Simulation summary

DFT-HSE06 run on ordered Ga0.75Al0.25P (P-43m, #215), interstitial B atom, alloy with an ordered atomic arrangement finished: nearest-neighbor B-P distance (charge state +3) = 1.97 Å, nearest-neighbor B-P distance (charge state +1) = 1.88 Å, nearest-neighbor B-P distance (charge state -1) = 1.82 Å